At the r2SCAN level, a Zr atom occupying an Al lattice site in purple plague (AuAl2) (1/32 substitution) (remark: doubtful) shows an electronic density of states near the Fermi level (within about 0.4 eV) of 0.314 states/eV per atom.
At the r2SCAN level, SnHg3Se4(010) (space group Pmn2_1, orthorhombic) (film 15.0 angstroms in thickness) shows an E_surf of 0.07 J m-2.
At the r2SCAN level, a neutral C vacancy in Hf4NbC4 (space group I4/m, tetragonal) (supercell of 36 atoms) shows an electronic density of states near the Fermi level (within about 0.4 eV) of 0.386 states/eV per atom.
At the LDA level, a (10-10) slab of Mn2AlO6 (approximately 8 Å thick, indexed in the ordered unit cell, with Zn on the outermost Mn sites) (remark: doubtful: the run may have ended in a false, metastable or unconverged electronic or spin state) shows an electron work function of 6.72 eV.
At the PET-OMat-S (machine-learned potential) level, a neutral vanadium antisite on the Si site (10-fold site) in V2WSi6 (space group C222, orthorhombic) (relative to the pure elements, supercell of 36 atoms) shows an E_f of 1.19 eV.
At the r2SCAN+SOC level, a neutral Ga vacancy (next to 8 Ga and 4 Hf) in ScHfGa6 (space group P4/mmm, tetragonal) (relative to the pure elements, supercell of 32 atoms) (remark: doubtful: it includes the strain energy of another functional's geometry) shows an E_f of 0.38 eV.
At the r2SCAN level, Sr2Ga2Ge(010) (space group C2/m, monoclinic) (film 6.3 angstroms in thickness) shows an electron work function of 3.03 eV.
At the HSE06+D3(BJ) level, a 2D form of HfSeHBr (space group R3m, rhombohedral) (number of layers: 2) shows a computed smallest direct gap of 1.764 eV and a directional harmonic mean hole mass ⟨1/mh*⟩⁻¹ of 0.505 m_0.